According to r2SCAN+SOC, hexagonal LuCo3B2 (space group P6/mmm, no. 191) has an electronic density of states near the Fermi level (within about 0.4 eV) of 0.562 states/eV per atom.
According to hybrid DFT (HSE06), the (010) surface of Tl5F3Br2 (space group C2/m) (8.6 Å film) has a CBM depth below vacuum of 2.21 eV.
At the DFT (PBEsol) level, a Bi-for-Sb substitution (next to 1 Au, 2 Pd and 1 Sb) in rhombohedral Pd3AuSb8 (space group R-3, no. 148) (1-in-16 replacement) shows an electronic density of states near the Fermi level (within about 0.4 eV) of 0.364 states/eV per atom.
At the DFT (r2SCAN) level, the (100) surface of Fe2TlSe2 (space group I4/mmm) (3.6 Å film) shows a surface energy γ of 0.52 J m-2.
According to DFT (LDA), a N-for-O substitution in rhombohedral ScCuOS (space group R-3m, no. 166) (1-in-8 replacement) (remark: doubtful: it includes the strain energy of another functional's geometry) has a substitutional energy of 3.69 eV.
According to DFT (r2SCAN), a (10-10)-cut slab of Zr6PdSe2 (around 13 Å in thickness, indices relative to the ordered structure's axes, outermost Zr exchanged for Ti) has a magnetic moment of 0.24 μB/atom.
At the hybrid DFT (HSE06) level, a C-for-N substitution (site 2 of 6) in trigonal HfTi7Al2N6 (space group P3m1, no. 156) (16.7% C substitution) shows a calculated occupied-unoccupied gap of 0.000 eV.
At the SCAN+rVV10 level, the tetragonal EuC2 (100) surface (space group I4/mmm, no. 139) (d_slab = 3.8 Å) shows an electronic density of states near the Fermi level (within about 0.2 eV) of 2.780 states/eV per atom, a spin polarization near EF of 99.70 % and a largest local magnetic moment (spin contribution) of 6.565 μ_B.